{"compound": "amorphous Ga-Zn oxide (Ga:Zn = 5:1)", "system": "Ga atom (with a share of the trapped electrons; neighbours O at 1.84, 1.91 and 2.00 Å; nearest metal Ga at 2.52 Å; 1.21 Å from the defect) at an O vacancy (charge 0; the missing O was bonded to 2 Ga and 1 Zn; nearest metals Ga at 1.2 Å, Ga at 1.6 Å, Zn at 2.5 Å, Ga at 3.1 Å and Ga at 3.3 Å)", "method": "r2SCAN ΔSCF", "remark": "not checked against measurements; a learned potential made the glass", "Ga 2p chemical shift in binding energy, referenced to the average of all Ga sites in the defect-free film [eV]": -0.35}
{"compound": "amorphous oxide of Ga and Zn in the atomic ratio 2:1", "system": "Ga atom (with a share of the trapped electrons; neighbours O at 1.85, 1.85 and 1.89 Å; nearest metal Ga at 2.38 Å; 4.75 Å from the defect) at interstitial H (charge -1; as a hydroxyl; nearest metals Ga at 2.4 Å, Zn at 2.5 Å, Ga at 2.7 Å, Zn at 2.8 Å and Ga at 2.9 Å)", "method": "HSE06 ΔSCF on r2SCAN geometries", "remark": "not checked against measurements; a learned potential made the glass; metals trap two of the electrons; includes a lasting rearrangement of the glass; without the cell's charged background, about 0.2 eV higher per unit of positive charge", "Ga 2p chemical shift in binding energy, referenced to the average of all Ga sites in the defect-free film [eV]": -0.53}